First-principles data

Q: What does PBEsol give for N at the asymmetric 52.2° grain boundary (3 -4 0)/(2 -11 10) (Σ75) in fcc Cu (lowest arrangement found, 2.09 solute atoms per nm²) (remark: not checked against measurements)?
A: The Ē_seg per solute atom from the most stable bulk Cu site, negative if bound is -0.78 eV.